SrSn2Te3 [Pmc2_1, no. 26], neutral tin vacancy defect (6-fold site), 24 atoms per supercell, pure elements as reference by GGA-PBEsol -> energy of formation 0.86 eV
Nb5Ru3 [P4/mmm], neutral Ru vacancy (site 1 of 2), 32-atom cell, Ru-rich by r²SCAN -> energy of formation 2.46 eV
LaZrTaN3 [P21/m], neutral La vacancy, 24-atom cell, from the pure elements by WC (remark: doubtful: it includes the strain energy of another functional's geometry) -> energy of formation 4.33 eV
Ag4Al3 [Immm, no. 71], neutral silver vacancy defect (next to 6 Ag and 6 Al), Ag-rich limit, 35-atom supercell by PET-OMat-S (machine-learned potential) -> energy of formation 0.74 eV